Computed values

Task: estimate the r²SCAN-D4/SMD//B3LYP-D4 with 12 explicit outer waters result for the aqueous redox couple [Co(C<sub>3</sub>H<sub>4</sub>N<sub>2</sub>)(H<sub>2</sub>O)<sub>5</sub>]³⁺/[Co(C<sub>3</sub>H<sub>4</sub>N<sub>2</sub>)(H<sub>2</sub>O)<sub>5</sub>]²⁺, written as [Co(C<sub>3</sub>H<sub>4</sub>N<sub>2</sub>)(H<sub>2</sub>O)<sub>5</sub>]³⁺ + e⁻ ⇌ [Co(C<sub>3</sub>H<sub>4</sub>N<sub>2</sub>)(H<sub>2</sub>O)<sub>5</sub>]²⁺ (ligand, in any protonation state: imidazole) (remark: the method's mean absolute error on like measurements is 0.30 V; a species may have a lower form).
Answer: standard reduction potential vs SHE 0.74 V